Simulation summary

Task: estimate the RPBE//rev-vdW-DF2 result for N₂H₄* → 2 NH₂* on Cp-precovered Ru(0001) (1.3 Cp/nm²) (simulation cell of 1.59 nm² in the surface plane) (remark: the clean surface's cell may differ in width).
Answer: difference in gas-referenced transition-state energy between the covered and clean surfaces (covered − clean) 0.39 eV